Simulation summary

Within r2SCAN+rVV10, triclinic Ta2WMo2O14 (#1) is found to have an incompressibility of 33 GPa.